Simulation summary

We ran GGA-PBEsol on Se incorporated on the S sublattice (Se_S) (next to 2 Sc and 2 Zr) in Sc2ZrAs2S2 [Pmmm, no. 47] (on 1 of 8 sublattice sites) and found that its substitution energy E_sub is 0.3 eV.
We ran r²SCAN on Mg2GeSiN4 [P21, no. 4] and found that its average high-frequency dielectric constant is 4.352 and its directionally averaged long-wavelength refractive index is 2.086.
We ran HSE06@PBE on the (100) In2AlSb3 surface [I-4m2, no. 119] (9.1 Å thin film) and found that its VBM depth below vacuum is 4.9 eV.
We ran HSE06@PBE on a neutral Ge vacancy (V_Ge) in Si5C4Ge [I-4, no. 82] (40-atom supercell) and found that its theoretical width of the largest electronic gap close to E_F is 1.063 eV and its theoretical E_gap (HOMO-LUMO) is 1.063 eV.
When a nanosheet of ScCl3 is calculated with r²SCAN, the VBM depth below vacuum is 8.6 eV.
When Cd2STe [P3m1, no. 156] (biaxially strained by -0.75% in the ordered crystal's own (0001) plane) is calculated with r2SCAN0, the theoretical width of the largest electronic gap close to E_F is 1.909 eV and the theoretical E_gap (HOMO-LUMO) is 1.909 eV.
We ran optB88-vdW on La2YScO6 [Cm, no. 8] and found that its theoretical band gap E_g is 3.5 eV.
When a neutral Zr vacancy in HfZr2Se6 [P-3m1] (36-atom cell, from the pure elements) is calculated with r2SCAN+rVV10 (remark: doubtful: it includes the strain energy of another functional's geometry), the E_form is 7.9 eV.
We ran GGA-PBEsol on GaP and found that its K_0 is 85 GPa. Experimentally, it has a bulk modulus of 91.43 GPa.
When a neutral Ti vacancy (V_Ti) in Sr2HfTiO6 [I4/m, no. 87] (40-atom supercell) is calculated with r²SCAN, the total magnetic moment per cell is 4 μ_B and the maximum site-projected spin moment is 0.470 μ_B.
When zinc-blende SiGe [F-43m, no. 216] is calculated with LDA, the V/N is 21 A^3/atom.
When the (10-10) GaN surface (8.3 Å thin film) is calculated with GGA-PBEsol, the γ_surf is 1.8 J m⁻².
When the (010) surface of In2AlAs3 [Imm2] (6.3 Å film) is calculated with LDA (remark: doubtful: it includes the strain energy of another functional's geometry), the γ_surf is 0.7 J m⁻².
When GaAlB3N5 [R3m, no. 160] is calculated with PET-OMat-S (machine-learned potential), the c44 is 146.8 GPa.
We ran GGA-PBEsol on the (11-20) VSiC2 surface [R3m, no. 160] (4.6 Å thin film) and found that its mean nearest-neighbour distance is 1.840 Å, its film thickness measured between the outermost atomic centers is 3.181 Å and its minimum atomic pair distance r_min is 1.804 Å.
We ran GGA-PBE on the (001) Mn2SiGe surface [P21, no. 4] (4.6 Å thin film) and found that its mean nearest-neighbour distance is 2.409 Å, its film thickness measured between the outermost atomic centers is 3.332 Å and its minimum atomic pair distance r_min is 2.362 Å.
We ran HSE06 on the (010) Al5InAs6 surface [Cm, no. 8] (18.3 Å thin film) and found that its theoretical band gap E_g is 1.5 eV.
We ran GGA-PBEsol on the (110) AgCuAl2 surface [P4mm, no. 99] (9.9 Å thin film) and found that its DOS within ~0.2 eV of E_F is 0.439 states/eV per atom.
When NaLiTaNbS6 [R3, no. 146] is calculated with GGA-PBEsol, the V/N is 21 A^3/atom.
We ran GGA-PBEsol on CsRbPb2Cl3IBr2 [Pmm2, no. 25] (remark: doubtful: the cell and its end members may not have kept one structure) and found that its ΔH_mix relative to Cs2Pb2Cl3IBr2 (Pmm2) and Rb2Pb2Cl3IBr2 (Pmm2) is 1.042 meV per atom.
We ran GGA-PBEsol on the (110) YScInN3 surface [I4mm, no. 107] (7.0 Å thin film) and found that its mean nearest-neighbour distance is 2.234 Å, its film thickness measured between the outermost atomic centers is 4.786 Å and its minimum atomic pair distance r_min is 2.145 Å.
When the (11-20) surface of InGaP2 [P3m1] (6.0 Å film) is calculated with MACE-MPA-0+D3(BJ) (machine-learned potential), the γ_surf is 0.8 J m⁻².
We ran GGA-PBE on Ta2NbVO10 [Pm] (remark: doubtful: it includes the strain energy of another functional's geometry) and found that its formation enthalpy is -2.6 eV atom⁻¹.
When Sc incorporated on the Hf sublattice (Sc_Hf) in HfNbS4 [P-3m1, no. 164] (on 1 of 4 sublattice sites) is calculated with PBE+D3(BJ), the DOS within ~0.4 eV of E_F is 0.378 states/eV per atom.
When Zr3C2N [P-31m] is calculated with vdW-DF-C09, the DOS within ~0.4 eV of E_F is 0.332 states/eV per atom.
We ran GGA-PBEsol on Ge substituting for Sn in MnSnO3 [R3c] (1 in 8) and found that its total magnetic moment per cell is 0.049 μ_B and its maximum site-projected spin moment is 3.915 μ_B.
When WMoO6 [Imma, no. 74] is calculated with r²SCAN, the V/N is 14 A^3/atom.
We ran PBE+D3(BJ) on SnPtS4 [C2/m, no. 12] and found that its formation enthalpy is -0.5 eV atom⁻¹.
When a nanosheet of TiPI [P3m1, no. 156] (2L) is calculated with HSE06 (remark: doubtful: the step to a band edge, which was taken from another method's bands, may not hold here), the theoretical smallest direct gap is 0.651 eV.
When the neutral B interstitial (B_i) in InC [Fm-3m, no. 225] (in the indium-rich limit, using a cell of 32 atoms) is calculated with rev-vdW-DF2 (remark: doubtful: it includes the strain energy of another functional's geometry), the E_form is 0.0 eV.
When the (10-10) MAX-phase Ta2GaC surface (5.4 Å thin film) is calculated with GGA-PBEsol, the γ_surf is 2.8 J m⁻².
When a nanosheet of Sn2SeS3 [P-3m1, no. 164] (2L) is calculated with PBE+D3(BJ), the VBM depth below vacuum is 6.4 eV.